* CsCdClI2 [Pmmm], +1% biaxial strain in the (010) plane: PBE mean electron effective mass 0.27 m_e
* CSiSn₂ [Cm, monoclinic]: LDA (remark: doubtful: the k-mesh, or the interpolation on it, may be too coarse) density of states within about 0.2 eV of the Fermi level 0.254 states/eV per atom
* FeO₆Sr₂Ti [Fm3̄m, cubic], same cell size and shape as Sr₂RuFeO₆: PBEsol (remark: doubtful) shear modulus (Hill average) 101.1 GPa, Young's modulus (Hill average) 248.8 GPa, elastic constant C11 275.9 GPa, elastic constant C12 92.65 GPa, elastic constant C44 108.0 GPa, Poisson's ratio (Hill average) 0.230
* hexagonal diamond (C): revPBE+D3(BJ) hole mass (harmonic mean over directions) 0.456 m_e; vs measured: C (diamond, Fd-3m): hole mass = 1.1 m_e (single crystal, 1e+16 carriers per cm³, 300 K, type IIb, p-type, optical)
* chalcopyrite AgAlSe2 [I-42d], -3% biaxial strain in the (100) plane: PET-OMAD-S+D3(BJ) (machine-learned potential) (remark: without LO-TO splitting) highest zone-center phonon frequency 375 cm-1
* ordered Sn₀.₅Ge₀.₅C₃ [P4̄2m, tetragonal]: GFN1-xTB (tight binding) (remark: doubtful) hole mass (harmonic mean over directions) 0.968 m_e
* AgSc [P4/nmm, tetragonal]: PBEsol computed band gap 0.0 eV
* Cu₃O₂Se [P6̄m2, hexagonal], under 5 GPa pressure: PBEsol lattice constant a 3.424 Å, lattice constant c 15.22 Å, density 6.484 g/cm³, mean distance to the nearest neighbour 1.920 Å, shortest distance from Se to its first shell of neighbours 1.832 Å, longest distance from Se to its first shell of neighbours 1.832 Å
* As, two-dimensional (2D) nanosheet, uniaxial ΔL/L0 = +3% along the in-plane direction orthogonal to a shortest lattice vector: SevenNet-l3i5 (machine-learned potential) energy relative to the unstrained cell 1.864 meV/atom, uniaxial stress, positive in tension 0.454 N/m
* 3C-SiC [F-43m], -2% biaxial strain in the (111) plane: GW (G0W0 from LDA) computed smallest direct gap 5.570 eV; vs measured: unstrained SiC (3C, F-43m): smallest direct gap = 6.0 eV (298 K)
* CdCuO₂ [R3m, rhombohedral]: SevenNet-l3i5 (machine-learned potential) formation energy -0.6 eV/atom
* Cu₃KMnS₄ [P4̄3m, cubic], +1.5% (001) biaxial strain: MACE-MPA-0 (machine-learned potential) volume 21 Å³/atom
* Ge2Si [C2/m]: LDA volume 21 Å³/atom
* GaNO₂Sr [P4/mmm, tetragonal], same cell size and shape as SrFeNO₂: PBE density of states within about 0.2 eV of the Fermi level 0.898 states/eV per atom
* ordered Ba₀.₅Ca₀.₅TiO₃ [Amm2, orthorhombic]: rigid-ion Morse (force field) (remark: doubtful) volume 12 Å³/atom
* NNb [Fm3̄m, cubic]: LDA formation energy -1.4 eV/atom; vs measured: NNb (ε, hexagonal, P63/mmc): formation enthalpy = -234 kJ/mol